Q: What does scalar-relativistic r2SCAN give for the beryllium–argon neutral-atom pair in isolation (lowest electronic state found, spin-unrestricted)?
A: The twice the total spin projection (2S_z) at 0.07 Å is 4, the twice the total spin projection (2S_z) at 0.1 Å is 4, the twice the total spin projection (2S_z) at 0.125 Å is 2, the twice the total spin projection (2S_z) at 0.15 Å is 2, the twice the total spin projection (2S_z) at 0.2 Å is 2 and the twice the total spin projection (2S_z) at 0.25 Å is 2.

Q: What does r2SCAN give for CsCl-type ScAg (remark: not checked against measurements)?
A: The contribution of closed hole sheets to the total Fermi surface area is 52 % and the open-sheet share of the Fermi surface area is 48 %.